The (010) face of ordered W₀.₅Mo₀.₅O₂ (space group #65) (3.5 Å thick) was studied in PBE, where its near-Fermi-level density of states (DOS, window half-width ≈ 0.2 eV) equals 0.758 states/eV per atom. Within rev-vdW-DF2, GeSb₂Se₄ (space group #160) (remark: doubtful: the gap is so narrow that the bands may be inverted) is found to have a hole eff. mass (directional harmonic avg.) of 0.148 m_0. Within r2SCAN, Cs₂SnCl₆ (space group #139) is found to have an electron band mass of 0.61 m_0. Within r2SCAN, a Cu-on-Pd substitution (Cu_{Pd}) in PdCo₂Si₆ (space group #164) (on 1 of 4 sublattice sites) is found to have a near-Fermi-level density of states (DOS, window half-width ≈ 0.4 eV) of 0.223 states/eV per atom. A Hf-on-Zr substitution (Hf_{Zr}) in ZrSe (space group #194) (on 1 of 18 sublattice sites) was studied in PBE, where its near-Fermi-level density of states (DOS, window half-width ≈ 0.4 eV) equals 0.413 states/eV per atom. The (100) face of Ti₃CN₂ (space group #11) (5.2 Å thick) was studied in LDA, where its electron work function equals 4.0 eV. A freestanding sheet of AlB₃P₄ (space group #12) (1-layer) was studied in rVV10, where its calculated energy band gap equals 0.5 eV. ordered Sc₀.₅Al₀.₅N (space group #123) was studied in r2SCANh, where its calculated energy band gap equals 1.8 eV. Within PBEsol, an In-on-Sn substitution (In_{Sn}) in ordered Sn₀.₅Ge₀.₅Se₂ (space group #82) (on 1 of 5 sublattice sites) is found to have a calculated largest eigenvalue gap in the neighborhood of the Fermi level of 1.292 eV and a calculated gap between the highest occupied and lowest unoccupied levels of 0.000 eV. Within PBE, the (010) surface of KSb (space group P21/c) (14.2 Å film) is found to have an avg. NN distance rNN of 3.206 Å, a film thickness (nucleus to nucleus) of 12.90 Å and a shortest interatomic contact of 2.765 Å. The (112̄0) face of ordered AlAs₀.₅P₀.₅ (space group #156) (5.9 Å thick) was studied in PBE, where its calculated smallest direct gap equals 1.175 eV. Within PBEsol, F substituting for O in cubic Ag2O (space group Pn-3m) (1 in 8) (remark: doubtful) is found to have a substitutional energy of -0.1 eV.